DFT results

monoclinic As2Se3 (space group P21/c), interstitial F by r2SCAN+rVV10 -> nearest-neighbor F-As distance (charge state +1) 1.75 Å, nearest-neighbor F-As distance (charge state -1) 1.89 Å